Computed values

formula & method & interface energy [J/m²] \\
\hline
Si(001) contacted by Ta5Si3, with Bi segregated at the interface & r2SCAN & 1.70 \\
GaAs(001) contacted by Os & r2SCAN & 2.04 \\
ZnS(001) contacted by Li & r2SCAN & -4.42 \\
ZnS(110) contacted by PtCoO2 & r2SCAN & -0.71 \\
c-BN(110) contacted by YSe & r2SCAN & 2.88 \\
α-Ga2O3(11-20) contacted by RuGa & r2SCAN & 1.19 \\
Ga2AsP(001) contacted by Sc3RuC4 & r2SCAN & -0.31 \\
Ga2AsSb(001) contacted by Ga & r2SCAN & 0.53 \\
Be4B on 3C-SiC(001) & r2SCAN & 2.15 \\
CdTe(001) contacted by Hf & r2SCAN & 0.13 \\
c-BN(001) contacted by TiRu & r2SCAN & 4.03 \\
Ge(111) contacted by YPd3 & r2SCAN & 0.16 \\
TaV2 on Si(110) & r2SCAN & -0.04 \\
AlN(000-1) contacted by YIr & r2SCAN & 1.59 \\
H-terminated diamond(110) contacted by K & r2SCAN & -0.72 \\
InP(001) contacted by RhSn2 & r2SCAN & 0.73 \\
c-BN(001) contacted by Zn & r2SCAN & 4.01 \\
Ge(111) contacted by Hf5Ge3 & r2SCAN & 0.94 \\
GaN(0001) contacted by YC2 & r2SCAN & 0.51 \\
ErPt3 on InGaP2(110) & r2SCAN & -0.01 \\
6H-SiC(0001) contacted by PdCoO2 & r2SCAN & -4.78 \\
CdSe(000-1) contacted by Cu & r2SCAN & 0.97 \\
In on InGaP2(110) & r2SCAN & 0.38 \\
AlGaN2(0001) contacted by CuGa2 & r2SCAN & 0.93 \\